First-principles data

Cu3GeO4 (#12) by r2SCAN+U → ρ_calc 6.06 g cm⁻³, E_hull (compound itself excluded from the hull) -10 meV/atom
MgAlNOF6 (#46) by r2SCAN+rVV10 → ρ_calc 2.65 g cm⁻³, E_hull (compound itself excluded from the hull) 11 meV/atom, cohesive energy 4.72 eV atom⁻¹
Sr2Dy2CuAuTe3Se3 (#11) by r2SCAN+rVV10 → ρ_calc 7.04 g cm⁻³, E_hull (compound itself excluded from the hull) 37 meV/atom
BaAlGe (#187) by r2SCAN+rVV10 → ρ_calc 4.67 g cm⁻³, E_hull (compound itself excluded from the hull) -19 meV/atom, cohesive energy 3.93 eV atom⁻¹, DOS at the Fermi level 0.46 per eV per atom
TlMn4O8 (#8) by DFT-r2SCAN → ρ_calc 6.48 g cm⁻³, E_hull (compound itself excluded from the hull) -4 meV/atom, cohesive energy 4.83 eV atom⁻¹
NiAs-type MgPo (#194) by r2SCAN+rVV10 → ρ_calc 6.80 g cm⁻³, cohesive energy 2.85 eV atom⁻¹; vs measured: density 6.7 g/cm³ (NiAs type, calculated from lattice parameters)
Fe2Ni (#63) by DFT-r2SCAN → ρ_calc 8.15 g cm⁻³, E_hull (compound itself excluded from the hull) 37 meV/atom, cohesive energy 4.70 eV atom⁻¹, DOS at the Fermi level 0.41 per eV per atom
PtTe (R-3m) by r2SCAN+D4 → ρ_calc 11.19 g cm⁻³, E_hull (compound itself excluded from the hull) 149 meV/atom, DOS at the Fermi level 0.50 per eV per atom
Cd3Ga2Si2P4S4 (#81) by DFT-r2SCAN → ρ_calc 3.94 g cm⁻³, E_hull (compound itself excluded from the hull) 18 meV/atom, cohesive energy 3.48 eV atom⁻¹
Cs2CdGeTe4 (#15) by r2SCAN+rVV10 → ρ_calc 4.82 g cm⁻³, E_hull (compound itself excluded from the hull) 11 meV/atom, cohesive energy 2.86 eV atom⁻¹
KZr2Ni2Bi3 (#156) by DFT-r2SCAN → ρ_calc 7.88 g cm⁻³, cohesive energy 4.07 eV atom⁻¹
Y3C12Se2 (#164) by rev-vdW-DF2 → ρ_calc 4.34 g cm⁻³, E_hull (compound itself excluded from the hull) 75 meV/atom, DOS at the Fermi level 0.23 per eV per atom
HfTeSe2 (#11) by vdW-DF-cx → ρ_calc 7.89 g cm⁻³, E_hull (compound itself excluded from the hull) 72 meV/atom, DOS at the Fermi level 0.18 per eV per atom
Ba3Ag8 (P-6m2) by r2SCAN+rVV10 → ρ_calc 7.06 g cm⁻³, E_hull (compound itself excluded from the hull) 29 meV/atom, cohesive energy 3.09 eV atom⁻¹, DOS at the Fermi level 0.43 per eV per atom
Si26BC24N (Pm) by DFT-r2SCAN → ρ_calc 3.21 g cm⁻³, E_hull (compound itself excluded from the hull) 32 meV/atom, cohesive energy 6.36 eV atom⁻¹, DOS at the Fermi level 0.02 per eV per atom
In4S3 (Pnnm) by DFT-r2SCAN → ρ_calc 5.05 g cm⁻³, E_hull (compound itself excluded from the hull) 17 meV/atom, cohesive energy 3.23 eV atom⁻¹
Ni5O6 (#12) by r2SCAN+U → ρ_calc 6.12 g cm⁻³, DOS at the Fermi level 0.289 per eV per atom
NiSeS (#216) by r2SCAN+rVV10 → ρ_calc 5.14 g cm⁻³, E_hull (compound itself excluded from the hull) 75 meV/atom, cohesive energy 3.89 eV atom⁻¹, DOS at the Fermi level 0.34 per eV per atom
PtAg2H2 (#63) by r2SCAN+rVV10 → ρ_calc 11.44 g cm⁻³, E_hull (compound itself excluded from the hull) 50 meV/atom, cohesive energy 3.41 eV atom⁻¹, DOS at the Fermi level 0.15 per eV per atom
NaY3Se4 (Cmmm) by DFT-r2SCAN → ρ_calc 5.19 g cm⁻³, E_hull (compound itself excluded from the hull) -1 meV/atom, cohesive energy 4.95 eV atom⁻¹, DOS at the Fermi level 0.34 per eV per atom
Pb2BiAsF4 (#156) by rev-vdW-DF2 → ρ_calc 7.43 g cm⁻³, E_hull (compound itself excluded from the hull) 77 meV/atom
Sr4Al2Ir2SbAsO6 (#99) by DFT-PBEsol → ρ_calc 7.33 g cm⁻³, E_hull (compound itself excluded from the hull) 37 meV/atom, DOS at the Fermi level 0.22 per eV per atom
TiSn3O5 (#99) by DFT-r2SCAN → ρ_calc 5.93 g cm⁻³, E_hull (compound itself excluded from the hull) 68 meV/atom, cohesive energy 5.16 eV atom⁻¹
LiScTi2O6 (#146) by DFT-r2SCAN → ρ_calc 3.88 g cm⁻³, E_hull (compound itself excluded from the hull) 30 meV/atom, cohesive energy 6.50 eV atom⁻¹
Cu12OTe8 (#216) by DFT-r2SCAN → ρ_calc 6.53 g cm⁻³, E_hull (compound itself excluded from the hull) 166 meV/atom, cohesive energy 3.21 eV atom⁻¹, DOS at the Fermi level 0.61 per eV per atom
DyNiCuSi2 (P4/nmm) by DFT-r2SCAN → ρ_calc 7.52 g cm⁻³, DOS at the Fermi level 0.396 per eV per atom
Mg20CoO21 (P-3m1) by r2SCAN+U → ρ_calc 3.74 g cm⁻³, E_hull (compound itself excluded from the hull) 1 meV/atom
VO (#57) by DFT-r2SCAN → ρ_calc 5.74 g cm⁻³, E_hull (compound itself excluded from the hull) 46 meV/atom, cohesive energy 5.97 eV atom⁻¹; vs measured: VO (Fm-3m): density 5.758 g/cm³, cohesive energy 1195 kJ/mol (heats of formation)
PbHfO3 (#161) by r2SCAN+rVV10 → ρ_calc 10.27 g cm⁻³, E_hull (compound itself excluded from the hull) 11 meV/atom, cohesive energy 6.48 eV atom⁻¹
chalcopyrite CuInTe2 by r2SCAN+rVV10 → ρ_calc 6.04 g cm⁻³, E_hull (compound itself excluded from the hull) -27 meV/atom, cohesive energy 3.28 eV atom⁻¹; vs measured: density 6.1 g/cm³ (chalcopyrite), cohesive energy 2.78 eV per atom (heat of atomization)
Ga4V2O11 (#155) by r2SCAN+D4 → ρ_calc 4.76 g cm⁻³
Tb2GeH3 (#63) by DFT-r2SCAN → ρ_calc 7.85 g cm⁻³, E_hull (compound itself excluded from the hull) 12 meV/atom, DOS at the Fermi level 0.22 per eV per atom